| formula | space group | theory | calculated lowest direct bandgap [eV] |
|---|---|---|---|
| Pb5STe4 | #166 | BEEF-vdW | 0.776 |